Computed values

MoF6 on the (110) surface of molybdenum precovered with 5.3 NH species per nm² (supercell area of 1.12 nm²) was studied in optB88-vdW//rev-vdW-DF2 (remark: the same calculation in rev-vdW-DF2 missed its lab check on clean surfaces; the layer rearranges into a higher form than its reference, and a lower one may exist), where its chemisorption or physisorption energy (negative if bound) equals -2.80 eV and its change in adsorption energy relative to the clean surface (positive = weaker binding) equals 0.01 eV.

Within rev-vdW-DF2//r²SCAN+rVV10, trifluoroacetylacetone (enol) adsorbed on bare Si(100), with buckled dimers (p(2×2)) (associative (non-dissociative) adsorption at 0.85 nm⁻²) (remark: the same calculation in r2SCAN+rVV10 missed its lab check) is found to have an E_slab+ads − E_slab − E_ads,free of -2.62 eV.

Within rev-vdW-DF2//r²SCAN+rVV10, SiH3(NiPr2) adsorbed on the fluorinated α-Al2O3(0001) surface with a bridging F density of 15.3 nm⁻² (associative (non-dissociative) adsorption at 0.73 nm⁻²) (remark: not checked against measurements) is found to have an E_slab+ads − E_slab − E_ads,free of -0.39 eV.

Within r²SCAN+rVV10, MeNH2 adsorbed on bare Co(0001) (coverage 1.19 per nm², intact) (remark: this method missed its lab check) is found to have an E_slab+ads − E_slab − E_ads,free of -1.17 eV.